{"formula": "amorphous InGaZnO4 of low density (5.24 g/cm³)", "case": "Zn atom (bonded to 3 O; 3.45 Å from the defect) at interstitial H (charge -1; as H on metal; nearest metals In at 1.9 Å, In at 2.1 Å, Ga at 3.1 Å, Zn at 3.3 Å and Zn at 3.5 Å)", "xc": "r2SCAN", "remark": "not checked against measurements; a learned potential made the glass; usually not the lowest form at this charge; without the cell's charged background, about 0.2 eV higher per unit of positive charge; with the core hole its sign may differ", "initial-state Zn 1s binding energy relative to the average for zinc in the defect-free film [eV]": 0.22, "ΔE_B(Zn 1s, initial state) with respect to the same site in the defect-free cell [eV]": 0.02}
{"formula": "amorphous phase of In-Ga-Zn-O with 3:1:2 cation stoichiometry", "case": "Zn atom (bonded to 4 O; 3.58 Å from the defect) at interstitial H (charge +1; as a hydroxyl; nearest metals In at 2.4 Å, In at 2.6 Å, In at 2.8 Å, In at 2.9 Å and In at 3.4 Å)", "xc": "r2SCAN", "remark": "not checked against measurements; a learned potential made the glass; without the cell's charged background, about 0.2 eV higher per unit of positive charge; with the core hole its sign may differ", "initial-state Zn 1s binding energy relative to the average for zinc in the defect-free film [eV]": 0.61, "ΔE_B(Zn 1s, initial state) with respect to the same site in the defect-free cell [eV]": -0.06}
{"formula": "amorphous phase of In-Ga-Zn-O with 4:1:1 cation stoichiometry", "case": "Zn atom (bonded to 4 O; 3.74 Å from the defect) at an O vacancy (charge 0; the missing O was bonded to 2 In, 1 Ga and 1 Zn; nearest metals Ga at 1.3 Å, In at 2.0 Å, In at 2.4 Å, Zn at 2.5 Å and In at 3.5 Å)", "xc": "r2SCAN", "remark": "not checked against measurements; a learned potential made the glass; with the core hole its sign may differ", "initial-state Zn 1s binding energy relative to the average for zinc in the defect-free film [eV]": 0.24, "ΔE_B(Zn 1s, initial state) with respect to the same site in the defect-free cell [eV]": 0.04}
{"formula": "amorphous In-Ga-Zn oxide (In:Ga:Zn = 1:1:4)", "case": "Zn atom (bonded to 5 O; to 6 O without the defect; 2.62 Å from the defect) at an O vacancy holding one H (charge -1; as H on metal; the missing O was bonded to 1 In and 3 Zn; nearest metals Ga at 1.5 Å, In at 1.8 Å, Zn at 2.5 Å, Zn at 2.6 Å and Zn at 3.3 Å)", "xc": "r2SCAN", "remark": "not checked against measurements; a learned potential made the glass; metals trap two of the electrons, and in HSE06 such forms are almost never as stable as charge +1; without the cell's charged background, about 0.2 eV higher per unit of positive charge; with the core hole its sign may differ", "initial-state Zn 1s binding energy relative to the average for zinc in the defect-free film [eV]": -0.15, "ΔE_B(Zn 1s, initial state) with respect to the same site in the defect-free cell [eV]": -0.15}
{"formula": "amorphous phase of In-Ga-Zn-O with 1:1:2 cation stoichiometry", "case": "Zn atom (bonded to 4 O; 2.33 Å from the defect) at interstitial H (charge -1; as H on metal; nearest metals Ga at 1.6 Å, Zn at 1.9 Å, Zn at 2.3 Å, In at 3.0 Å and Zn at 3.2 Å)", "xc": "r2SCAN", "remark": "not checked against measurements; a learned potential made the glass; usually not the lowest form at this charge; includes a lasting rearrangement of the glass; without the cell's charged background, about 0.2 eV higher per unit of positive charge; with the core hole its sign may differ", "initial-state Zn 1s binding energy relative to the average for zinc in the defect-free film [eV]": 0.52, "ΔE_B(Zn 1s, initial state) with respect to the same site in the defect-free cell [eV]": -0.08}
{"formula": "indium zinc oxide (amorphous, 1 In per 3 Zn)", "case": "Zn atom (bonded to 4 O and 1 H; to 4 O without the defect; 1.74 Å from the defect) at interstitial H (charge -1; as H on metal; nearest metals Zn at 1.7 Å, Zn at 1.7 Å, Zn at 2.9 Å, In at 2.9 Å and Zn at 3.1 Å)", "xc": "r2SCAN", "remark": "not checked against measurements; a learned potential made the glass; usually not the lowest form at this charge; without the cell's charged background, about 0.2 eV higher per unit of positive charge; with the core hole its sign may differ", "initial-state Zn 1s binding energy relative to the average for zinc in the defect-free film [eV]": 0.58, "ΔE_B(Zn 1s, initial state) with respect to the same site in the defect-free cell [eV]": 0.15}
{"formula": "amorphous phase of In-Ga-Zn-O with 5:1:6 cation stoichiometry", "case": "Zn atom (neighbours O at 1.89, 1.91, 1.96 and 2.13 Å; nearest metal Zn at 2.74 Å; 2.26 Å from the defect) at interstitial H (charge +1; as a hydroxyl; nearest metals Zn at 2.2 Å, Zn at 2.3 Å, Zn at 2.4 Å, In at 2.8 Å and In at 2.9 Å)", "xc": "r2SCAN", "remark": "not checked against measurements; a learned potential made the glass; without the cell's charged background, about 0.2 eV higher per unit of positive charge; with the core hole its sign may differ", "initial-state Zn 1s binding energy relative to the average for zinc in the defect-free film [eV]": 0.22, "ΔE_B(Zn 1s, initial state) with respect to the same site in the defect-free cell [eV]": 0.56}
{"formula": "amorphous phase of In-Ga-Zn-O with 3:1:1 cation stoichiometry", "case": "Zn atom (bonded to 4 O and 1 H; to 4 O without the defect; 1.88 Å from the defect) at an O vacancy holding one H (charge +1; as H on metal; the missing O was bonded to 2 In and 1 Zn; nearest metals In at 1.8 Å, Zn at 1.9 Å, In at 2.1 Å, In at 3.3 Å and Zn at 3.4 Å)", "xc": "r2SCAN", "remark": "not checked against measurements; a learned potential made the glass; includes a lasting rearrangement of the glass; without the cell's charged background, about 0.2 eV higher per unit of positive charge; with the core hole its sign may differ", "initial-state Zn 1s binding energy relative to the average for zinc in the defect-free film [eV]": 0.41, "ΔE_B(Zn 1s, initial state) with respect to the same site in the defect-free cell [eV]": 0.24}